Calculated properties

r2SCAN+SOC gives lead at the molybdenum position in AlMoPd6 in P4/mmm, No. 123 (sublattice concentration 1/4) a density of states within about 0.4 eV of the Fermi level of 0.513 states/eV per atom, a net spin moment of the cell of 2.978 μB, a largest spin moment on one atom of 1.138 μB and a largest orbital moment on one atom, in size of 0.022 μB.